DFT results

Formula; Symmetry; Case; Method; net magnetic moment μ [Bohr magnetons per atom]; experiment
MnFePtCo; No. 47; (100) in-plane biaxial strain of +0.5%; GGA-PBE; 0.00; -
LiFeS₂; No. 164; under +3.6% shear between [0001] and [1-100]; GGA-PBE; 0.25; -
CsRe₂O₆; No. 227; -; HSE06; 0.33; -
HfWFe₂; No. 47; with the lattice vectors of HfWRu₂; WC; 0.65; -
Fe2IrPd; P4/mmm; +1.6% biaxial strain in the (001) plane; revPBE; 0.00; -
NbReS2Se2; P3m1; -; optB88-vdW; 0.00; -
Ni; No. 225; -; GGA-PBEsol; 0.65; saturation moment per atom = 0.6 μB (bulk value)
Fe₂CoPd₅; No. 123; -; GGA-PBE; 1.22; -